[r2SCAN+rVV10] CoO2 (cobalt(IV) oxide), 2D sheet: near-Fermi-level density of states (DOS, window half-width ≈ 0.4 eV) = 0.614 states/eV per atom, spin polarization ratio near the Fermi energy = -93.28 %, maximum local spin moment = 0.713 Bohr magnetons
[r2SCAN] MgP4 (magnesium tetraphosphide) (No. 2), lead atom occupying a phosphorus lattice site (4-fold site), site fraction 1/24: a-axis lattice constant = 5.152 Å, lattice parameter b = 5.229 Å, cell length c = 7.635 Å, average nearest-neighbor distance at the 2-coordinate dopant site = 2.622 Å, per-atom volume change ΔV/V0 = 2.994 %
[HSEsol] IrRuY4 (No. 15), palladium atom occupying an iridium lattice site, site fraction 1/4: near-Fermi-level density of states (DOS, window half-width ≈ 0.4 eV) = 0.660 states/eV per atom
[PBEsol] Ag2HfCaSb4 (No. 99), neutral interstitial calcium, supercell size: 32 atoms, reference: pure elements: formation enthalpy = 1.06 eV